Simulation summary

an isolated slab with 6 metal-atom layers built from bulk ferroelectric Pca21 HfO₂ in the (011) orientation (polar axis: c, supercell: 1×2, negative-to-positive face transfer: 1 O²⁻ per 74 Å²) was studied in r2SCAN on r2SCAN+rVV10 geometries (remark: not checked against measurements; the bare film is only metastable), where its per-pair energy of adding charges to the surfaces of the bare film (negative means energetically favourable) equals -2.166 eV.